First-principles data

HISS predicts that the O-site N dopant in low-density a-InGaZnO₄ (5.24 g/cc) (site bonds in the undoped host: Ga–O 1.91 Å, Zn–O 1.95 Å, In–O 2.17 Å, EF = E_VBM + Eg, atomic references ½N₂ and ½O₂) (remark: a learned potential made the glass; not checked against measurements, and a related check on crystals missed; a single hole may be bound too weakly; one site in one model) has a defect formation energy, q = 0 of 4.48 eV.